Computed values

Crystal  System  Method  Remark  Thermodynamic charge-state transition energy (+1/0) from the valence band top of GaN [eV]
a Ga vacancy with added 3 H near the interface of Al2O3 on GaN(0001)  0.8 Å into the GaN from interface 1, the Ga face, (0001), of GaN against Al2O3  TASK  one site in one model; one charge is only metastable; the same calculation in HSE06 missed its lab check  -0.34